Calculated properties

Calculations on Zr₃Ba₄O₁₀ in I4/mmm with r²SCAN, quasi-harmonic to first order yield a r2SCAN-calculated mean Grüneisen constant at 300 K of 1.32 and an αV BT (300 K, r²SCAN) of 2.93 MPa/K.